First-principles data

| Formula | Space group | System | Theory | net spin within the atom's Voronoi cell [electrons] |
|---|---|---|---|---|
| diamond cubic Si | Fd-3m, cubic | pair made of Al at a substitutional site and N at a substitutional site (AlSi–NSi), charge -1, spin 1/2, about Cs symmetry, nucleus: Si with 3 Si at 2.33 Å, with the most spin | r2SCAN on HSE06 geometries | 0.521 |